Calculated properties

According to PBEsol, orthorhombic ZnCsI3 in Cmc21, no. 36 (at 6 GPa) has a volume per atom of 32.0 Å3/atom.
According to PBEsol, MgBeZn2Se4 in R3m has a volume per atom of 21.9 Å3/atom.
According to PBEsol, rhombohedral RhNaTe2 in R3m, no. 160 has a lowest ω_opt(Γ) (< 0 if imaginary) of 93.21 1/cm.
According to r²SCAN, monoclinic Tl3Y3S3TeSe2 in Cm, no. 8 has a theoretical density of 6.092 g/cm^3, an average nearest-neighbor distance of 2.920 Å, a lattice constant a of 7.165 Å, a cell parameter along the b axis of 12.41 Å, a c of 8.098 Å and a cell angle beta (conventional cell) of 107.3 deg.
According to MACE-MPA-0 (machine-learned potential), tetragonal AgLaOSe in P4/nmm, no. 129 (+1% uniaxial strain along [001]) has a lowest ω_opt(Γ) (< 0 if imaginary) of 38.43 1/cm.
At the r²SCAN0 level, CsCl-type cesium iodide in Pm-3m, no. 221 shows a calculated bandgap of 5.85 eV. In the lab, it shows a band gap of 6.1 eV (300 K, Tl-activated scintillator).
At the rev-vdW-DF2 level, ZrTiTe4 in C2/m (-1.2% uniaxial strain along [100]) shows a N(E) within ~0.2 eV of EF of 0.419 states/eV per atom.
According to SevenNet-l3i5 (machine-learned potential), tetragonal PtZrO4 in I41md, no. 109 (on the lattice of TiPtO4) has a lowest ω_opt(Γ) (< 0 if imaginary) of -146.2 1/cm.
At the PBEsol level, orthorhombic TiZr7C2N2 in Imm2, no. 44 shows an enthalpy of formation of -1.00 eV per atom.
According to r²SCAN, orthorhombic ordered Hf0.2Zr0.8 in Immm, no. 71 (-1% biaxial strain in the (010) plane) has a distance from Zr to its farthest first-shell neighbor of 3.315 Å and a (010) out-of-plane strain of 0.635 %.
At the LDA level, tetragonal WTaN in P4/nmm, no. 129 shows a volume per atom of 12.0 Å3/atom.
At the PBEsol level, Dy2AsO2 in I4/mmm shows a N(E) within ~0.2 eV of EF of 2.819 states/eV per atom, a spin polarisation near the Fermi level of -94.01 % and a largest on-site spin moment of 4.816 Bohr magnetons.
According to PBEsol, rhombohedral Al3InP2As2 in R3m, no. 160 (+1% biaxial strain in the (0001) plane) (remark: without LO-TO splitting) has a highest phonon wavenumber at q = 0 (without LO–TO splitting) of 440 1/cm.
According to EV93, monoclinic WLuN3 in Pm, no. 6 has a hole eff. mass (directional harmonic avg.) of 0.421 m0.
At the HSE06 level, hexagonal SnRh3 in P63/mmc, no. 194 shows a N(E) within ~0.2 eV of EF of 0.506 states/eV per atom.
According to PBEsol, tetragonal Ti2Ba3O7 in I4/mmm, no. 139 has a calculated bandgap of 1.91 eV.
At the PBEsol level, hexagonal barium aluminate in P6322, no. 182 (+3% uniaxial strain along [0001]) (remark: without LO-TO splitting) shows a highest phonon wavenumber at q = 0 (without LO–TO splitting) of 894 1/cm.
At the optB86b-vdW+U level, half-Heusler PtDySb shows a net magnetic moment μ of 1.65 μ_B/atom.
According to r²SCAN, tetragonal magnesium tin nitride in I-42d, no. 122 (+2% uniaxial strain along [100]) has a volume per atom of 14.0 Å3/atom.
At the PBEsol+DMFT level, cubic Cr2WNb in Fm-3m, no. 225 shows a largest long-lived d-shell local moment in the paramagnetic state of 0.164 Bohr magnetons, a max. instantaneous d moment of 1.882 Bohr magnetons and a quasiparticle mass enhancement of 1.188.
At the r²SCAN level, tetragonal Rh2TaMg in P4/mmm, no. 123 shows a volume per atom of 15.6 Å3/atom.
According to PBEsol, AgAl4 in P-6m2 has a volume per atom of 16.3 Å3/atom.
At the LDA (VWN) level, RbScO2 in I-42d (at 3 GPa) (remark: doubtful: it includes the strain energy of another functional's geometry) shows an enthalpy difference with respect to the P63/mmc structure of 144.6 meV/atom.
At the PBEsol level, tetragonal AgCu8 in I4/mmm, no. 139 shows a calculated bandgap of 0.00 eV.